formula  system  theory  remark  result
clean Co(0001)  ordered monolayer of the amine C6H7N (R-NH2 → RNH2*, R = phenyl), 4.76 molecules per nm², 2 per cell  BEEF-vdW on rev-vdW-DF2 geometries  not checked against measurements  reaction energy per molecule relative to the uncoated surface and gas-phase molecules (negative = favorable) -0.27 eV; work function of the unfunctionalized surface 5.14 eV
clean Cu(111)  ordered monolayer of the carboxylic acid C19H38O2 (R-COOH → RCOO* + ½ H2, R = octadecyl), 3.64 molecules per nm², 1 per cell  rev-vdW-DF2  not checked against measurements  reaction energy per molecule relative to the uncoated surface and gas-phase molecules (negative = favorable) -2.01 eV; ΔE_rxn per unit area (vs uncoated surface + gas, negative if exothermic) -7.3 eV/nm²; work function of the unfunctionalized surface 5.07 eV
bare monoclinic HfO2(-111)  ordered monolayer of the thiol C11H24S (R-SH → RS* + H*, R = undecyl, H* on a surface anion), 2.29 molecules per nm², 1 per cell  optB88-vdW on rev-vdW-DF2 geometries  not checked against measurements  reaction energy per molecule relative to the uncoated surface and gas-phase molecules (negative = favorable) -2.77 eV
(0001)-oriented β-Si3N4 functionalized with OH (6.0 nm⁻²) and NH (6.0 nm⁻²)  ordered monolayer of the silanetriol C6H8O3Si (O-H* + R-Si(OH)3 → O-Si(OH)2R* + H2O, R = phenyl), 2 molecules per nm², 1 per cell  r²SCAN+rVV10 on rev-vdW-DF2 geometries  not checked against measurements; the silanes aren't cross-linked  reaction energy per molecule relative to the uncoated surface and gas-phase molecules (negative = favorable) -1.00 eV
clean Ag(111)  ordered monolayer of the thiol C10H5F17S (R-SH → RS* + ½ H2, R = 1H,1H,2H,2H-perfluorodecyl), 3.47 molecules per nm², 1 per cell  rev-vdW-DF2  not checked against measurements; without the metal adatoms that real thiolates bind  reaction energy per molecule relative to the uncoated surface and gas-phase molecules (negative = favorable) -1.37 eV; ΔE_rxn per unit area (vs uncoated surface + gas, negative if exothermic) -4.8 eV/nm²
bare GaN(10-10)  ordered monolayer of the thiol C18H38S (R-SH → RS* + H*, R = octadecyl, H* on a surface anion), 4.06 molecules per nm², 2 per cell  BEEF-vdW on rev-vdW-DF2 geometries  not checked against measurements  reaction energy per molecule relative to the uncoated surface and gas-phase molecules (negative = favorable) -3.58 eV
clean Au(111)  ordered monolayer of the thiol C11H25NS (R-SH → RS* + ½ H2, R = 11-aminoundecyl), 3.92 molecules per nm², 2 per cell  r²SCAN+rVV10 on rev-vdW-DF2 geometries  not checked against measurements; without the metal adatoms that real thiolates bind; without the herringbone reconstruction  reaction energy per molecule relative to the uncoated surface and gas-phase molecules (negative = favorable) -1.62 eV
clean W(110)  ordered monolayer of the amine C6H7N (R-NH2 → RNH2*, R = phenyl), 4.04 molecules per nm², 2 per cell  r²SCAN+rVV10 on rev-vdW-DF2 geometries  not checked against measurements  reaction energy per molecule relative to the uncoated surface and gas-phase molecules (negative = favorable) -1.54 eV; work function of the unfunctionalized surface 5.02 eV
clean monoclinic WO3(001)  ordered monolayer of the thiol C11H22S (R-SH → RS* + H*, R = undec-10-enyl, H* on a surface anion), 1.84 molecules per nm², 1 per cell  optB88-vdW on rev-vdW-DF2 geometries  not checked against measurements; protons moved, so the layer isn't quite the equation's product  reaction energy per molecule relative to the uncoated surface and gas-phase molecules (negative = favorable) -2.09 eV
bare anatase TiO2(101)  ordered monolayer of the thiol C12H26S (R-SH → RS* + H*, R = dodecyl, H* on a surface anion), 3.45 molecules per nm², 2 per cell  rev-vdW-DF2  not checked against measurements; protons moved, so the layer isn't quite the equation's product  reaction energy per molecule relative to the uncoated surface and gas-phase molecules (negative = favorable) -1.67 eV; ΔE_rxn per unit area (vs uncoated surface + gas, negative if exothermic) -5.8 eV/nm²
bare Cu2O(111)  ordered monolayer of the carboxylic acid C7H6O2 (R-COOH → RCOO* + H*, R = phenyl, H* on a surface anion), 3.23 molecules per nm², 1 per cell  rev-vdW-DF2  not checked against measurements; a non-stoichiometric surface may be more stable; protons moved, so the layer isn't quite the equation's product; includes a rearrangement of the surface  reaction energy per molecule relative to the uncoated surface and gas-phase molecules (negative = favorable) -1.80 eV; ΔE_rxn per unit area (vs uncoated surface + gas, negative if exothermic) -5.8 eV/nm²
hydroxyl-covered (0001) plane of α-phase Al2O3 with 15.3 × 10¹⁴ bridging OH groups per cm²  ordered monolayer of the aminosilane C16H21NSi (O-H* + R-SiMe2(NMe2) → O-SiMe2R* + HNMe2, R = biphenyl-4-yl), 2.56 molecules per nm², 2 per cell  rev-vdW-DF2  not checked against measurements  reaction energy per molecule relative to the uncoated surface and gas-phase molecules (negative = favorable) -0.66 eV; ΔE_rxn per unit area (vs uncoated surface + gas, negative if exothermic) -1.7 eV/nm²
clean Mo(110)  ordered monolayer of the carboxylic acid C11H5F17O2 (R-COOH → RCOO* + ½ H2, R = 1H,1H,2H,2H-perfluorodecyl), 2.86 molecules per nm², 1 per cell  r²SCAN+rVV10 on rev-vdW-DF2 geometries  not checked against measurements; a carboxylate has bent over, and binds through its carbon too  reaction energy per molecule relative to the uncoated surface and gas-phase molecules (negative = favorable) -3.19 eV
clean Ru(0001)  ordered monolayer of the carboxylic acid C5H10O2 (R-COOH → RCOO* + ½ H2, R = butyl), 5.29 molecules per nm², 1 per cell  optB88-vdW on rev-vdW-DF2 geometries  not checked against measurements  reaction energy per molecule relative to the uncoated surface and gas-phase molecules (negative = favorable) -1.78 eV
clean monoclinic ZrO2(-111)  ordered monolayer of the phosphonic acid C6H7O3P (R-PO(OH)2 → RPO3H* + H*, R = phenyl, H* on a surface anion), 2.25 molecules per nm², 1 per cell  optB88-vdW on rev-vdW-DF2 geometries  not checked against measurements; protons moved, so the layer isn't quite the equation's product  reaction energy per molecule relative to the uncoated surface and gas-phase molecules (negative = favorable) -3.76 eV
clean TiN(100)  ordered monolayer of the amine C12H27N (R-NH2 → RNH2*, R = dodecyl), 3.74 molecules per nm², 1 per cell  rev-vdW-DF2  not checked against measurements  reaction energy per molecule relative to the uncoated surface and gas-phase molecules (negative = favorable) -1.73 eV; ΔE_rxn per unit area (vs uncoated surface + gas, negative if exothermic) -6.5 eV/nm²; work function of the unfunctionalized surface 3.20 eV
2×1 reconstruction of Si(100) with one H at each end of every dimer  ordered monolayer of the alkene C8H3F5 (Si-H* + R-CH=CH2 → Si-CH2CH2R*, R = pentafluorophenyl), 3.38 molecules per nm², 2 per cell  optB88-vdW on rev-vdW-DF2 geometries  not checked against measurements  reaction energy per molecule relative to the uncoated surface and gas-phase molecules (negative = favorable) -1.94 eV